DFT results

We ran r²SCAN+rVV10 on Cu2CdI2Br2 (space group P2, #3) and found that its electron density-of-states effective mass is 0.25 m_0, its N_c at room temperature is 3.2e+18 per cm³, its energy separation between the two lowest conduction bands is 1.84 eV, its effective mass (holes) is 1.9 m_0, its hole DOS effective mass is 2.8 m_0 and its effective density of states at the valence band edge at room temperature is 1.2e+20 per cm³.
When LiCuSn2Cl6 (space group R3, #146) is calculated with r²SCAN+rVV10, the electron effective mass m* is 0.74 m_0.
When KNd(NH2)4 (space group C2/c) is calculated with r2SCAN meta-GGA (remark: 4f levels left out), the energy above the convex hull is 0.0 meV per atom and the calculated density is 2.52 g/cm³.
When Sc5ZrP6 (space group C2/m, #12) is calculated with r2SCAN meta-GGA, the avg. Bader charge (Sc) is 1.70 e, the avg. Bader charge (Zr) is 1.88 e and the avg. Bader charge (P) is -1.73 e.
We ran r²SCAN+rVV10 on La3TiSb5 (space group P6_3/mcm, #193) and found that its reflectance at 450 nm is 48 %, its reflectance at 550 nm is 46 %, its reflectance at 633 nm is 50 % and its reflectance at 650 nm is 50 %.
When PdTl2 (space group I4/mcm, #140) is calculated with r2SCAN meta-GGA, the imaginary part of the interband dielectric function at 3 eV is 11 and the imaginary part of the interband dielectric function at 5 eV is 4.5.
We ran r2SCAN meta-GGA on bismuth oxytelluride (space group I4/mmm, #139) and found that its bulk modulus is 80 GPa.
We ran r2SCAN meta-GGA on Rb2IrTe3O12 (space group C2/m, #12) and found that its abs(m_spin) on Ir (SOC) is 0.43 μB and its net spin moment μ_S from a spin-orbit calculation is 0.95 μB per formula unit.